{"compound": "Cr3Si-type Nb3Si", "method": "TPSS", "remark": "doubtful: it includes the strain energy of another functional's geometry", "energy of formation [eV per atom]": -0.41}
{"compound": "HgZnTe2 (mercury zinc telluride)", "space_group": "P3m1", "method": "PET-MAD-S 1.6 (machine-learned potential)", "energy of formation [eV per atom]": -0.38}
{"compound": "intermetallic PtAu", "space_group": "P-6m2", "method": "LDA", "energy of formation [eV per atom]": 0.05}
{"compound": "RuPtGeSi", "space_group": "P21", "method": "WC", "remark": "doubtful: it includes the strain energy of another functional's geometry", "energy of formation [eV per atom]": -0.43}
{"compound": "HfZr2TiSe8 (hafnium zirconium titanium selenide)", "space_group": "P-42m", "method": "PBE", "energy of formation [eV per atom]": -1.03}
{"compound": "Pb2ZrHfO6", "space_group": "P4/mmm", "method": "revPBE", "remark": "doubtful: it includes the strain energy of another functional's geometry", "energy of formation [eV per atom]": -2.39}
{"compound": "GeSSe", "space_group": "P-3m1", "method": "r2SCAN+rVV10", "remark": "doubtful: it includes the strain energy of another functional's geometry", "energy of formation [eV per atom]": -0.24}
{"compound": "Al2AsSb", "space_group": "R3m", "method": "LDA", "energy of formation [eV per atom]": -0.30}
{"compound": "intermetallic NaGa2", "space_group": "I4/mmm", "method": "MACE-MPA-0 (machine-learned potential)", "remark": "doubtful: it relaxed to a cell whose proportions differ from the given one's by over 8%", "energy of formation [eV per atom]": -0.07}
{"compound": "Hf4Mo2BN", "space_group": "P-3m1", "method": "LAK", "remark": "doubtful: it includes the strain energy of another functional's geometry", "energy of formation [eV per atom]": -0.34}
{"compound": "FeNiO2 (iron nickel oxide)", "space_group": "C2/m", "method": "RPBE", "energy of formation [eV per atom]": -0.83}
{"compound": "SnGe3Te4", "space_group": "C2/m", "method": "PET-MAD-S 1.6 (machine-learned potential)", "energy of formation [eV per atom]": -0.07}